Calculations on [Ta(C5HF6O2)(OH)4](aq) (octahedral, singlet, ligand bound by 2 carbonyl O; ligand, in any protonation state: hexafluoroacetylacetonate) with B3LYP-D4/C-PCM with 12 explicit outer waters yield a mean bond length from Ta to the ligand's carbonyl O of 2.216 Å, a mean Ta–OH bond distance of 1.922 angstrom, a number of solute–H···OH₂ hydrogen bonds to the outer waters of 4 and a n_HB accepted from outer-shell waters of 3.